Formula	Space group	System	Theory	Electron affinity χ [eV]
BiSbSe₂Te	P2/m, #10	freestanding sheet, number of layers: 2	PBE+D3(BJ)	4.73
GeH	-	freestanding sheet	rSCAN	3.59